Calculated properties

* single Ag adatom at a close-packed step on the W(110) surface: transition-state theory on r2SCAN+rVV10 (remark: this method missed its lab check on barriers; a lower route may have been missed; the slab's magnetism may be an artefact) rate per path of descending the step by a hop (25 °C) 160000 s⁻¹, rate per path of descending the step by a hop (100 °C) 3.4e+06 s⁻¹, rate per path of descending the step by a hop (250 °C) 1.1e+08 s⁻¹, rate per path of descending the step by a hop (400 °C) 7.2e+08 s⁻¹